{"formula": "HgInPSe", "sg": "Pmn2_1", "xc": "DFT (r2SCAN)", "density [g/cm³]": 6.46, "energy above competing phases [meV/atom]": 16, "cohesive energy [eV/atom]": 2.53}